Formula  Space group  Theory  Remark  Highest zone-center phonon frequency [cm-1]
orthorhombic NbVPd$_{8}$  Cmmm  PET-OMat-S (machine-learned potential)  without LO-TO splitting  239